Calculated properties

bare Mo(110) slab, surface Mo atom (bonded to 10 Mo, and to N of the adsorbate; 0.1 Å above the adsorbate-free surface's top heavy atom) beside reacted SiMe3(NMe2) (split into C4H12NSi (on Mo) and CH3 (on Mo)), at a coverage of 0.89/nm² by r²SCAN ΔSCF on r²SCAN+rVV10 geometries (remark: its lab check passed, but had no case like this; other products may be lower) -> Mo 3d5/2 binding energy (referenced to the Fermi level, calibrated to one measured line) 227.78 eV, Mo 3d5/2 binding energy shift relative to the substrate peak -0.12 eV, Mo 3d5/2 initial-state shift vs. the substrate line 0.02 eV, Mo 3d5/2 core-level shift from the substrate line (final-state part only) -0.14 eV